Computed values

Crystal, Space group, Case, Theory, Result
Cu2GeS3, Imm2, "Sn substituting for Ge, 1 in 5", r2SCAN meta-GGA, density of states within about 0.4 eV of the Fermi level 0.104 states/eV per atom
CaRh3O4, Pm-3n, "point defect B_O, sublattice concentration 1/16", r2SCAN meta-GGA, density of states within about 0.4 eV of the Fermi level 0.775 states/eV per atom
Ti5Mo3Al4N4, P3m1, "point defect Ga_Al (site 3 of 4), Ga doping level: 25%", HSE06 hybrid DFT, density of states within about 0.4 eV of the Fermi level 0.398 states/eV per atom
Zr3AlC2 MAX phase, -, -, r2SCAN-L, density of states within about 0.4 eV of the Fermi level 0.287 states/eV per atom
Ni4CuIn, F-43m, "neutral Ni vacancy, 24-atom cell", DFT-LDA, density of states within about 0.4 eV of the Fermi level 1.045 states/eV per atom; spin polarisation near the Fermi level -2.67 %; net spin moment of the cell 0.562 μB; largest spin moment on one atom 0.051 μB
V2W3C2N3, P3m1, "point defect S_N (next to 6 W), sublattice concentration 1/12", HSE06 hybrid DFT, density of states within about 0.4 eV of the Fermi level 0.207 states/eV per atom
ZrWC2, P3, "Hf substituting for Zr (6-fold site), 1 in 9", r2SCAN+SOC, density of states within about 0.4 eV of the Fermi level 0.394 states/eV per atom
L12 TiIr3, Pm-3m, "Lu substituting for Ti, 1 in 8", DFT (PBEsol), density of states within about 0.4 eV of the Fermi level 0.773 states/eV per atom
RuRhPt2Al4, P4mm, -, TM, density of states within about 0.4 eV of the Fermi level 0.285 states/eV per atom
CaLaPdCu, Amm2, "point defect Ba_La, sublattice concentration 1/6", BEEF-vdW, density of states within about 0.4 eV of the Fermi level 0.693 states/eV per atom
V2WMoSi8, P2/m, -, BLYP, density of states within about 0.4 eV of the Fermi level 0.329 states/eV per atom
cubic quadruple perovskite Mn7CdO12, -, -, N12, density of states within about 0.4 eV of the Fermi level 0.526 states/eV per atom; spin polarisation near the Fermi level -28.33 %; largest spin moment on one atom 3.620 μB